Simulation summary

Formula  System  Theory  Result
TiN(111), with a full layer of O in the places of the next N, and H on one O in three  reaction O-H* + AlMe3 → O-AlMe2* + CH4 (first ligand exchange), 0.93 nm² cell  r2SCAN+rVV10  R(H-C) in the transition-state geometry, new bond 1.42 angstrom; R(Al-O) in the transition-state geometry, new bond 1.85 angstrom; TS bond length of the O–H bond that is cleaved 1.19 angstrom; TS bond length of the Al–C bond that is cleaved 2.13 angstrom; lower bound on the magnitude of the imaginary frequency at the transition state 929 cm^-1
otherwise clean InAs(001) with the β2(2×4) reconstruction  reaction AsH3(g) + CH3* → AsH2* + CH4(g) (exchange with a surface group; the molecule's H atom bonds to the surface group's C atom, and the rest of the molecule stays on the surface) at a surface In atom at the trench's edge, a neighbouring As bears H, 2.96 nm² cell  r2SCAN+rVV10  R(H-C) in the transition-state geometry, new bond 1.45 angstrom; TS bond length of the As–H bond that is cleaved 1.81 angstrom; TS bond length of the In–C bond that is cleaved 2.38 angstrom; lower bound on the magnitude of the imaginary frequency at the transition state 1168 cm^-1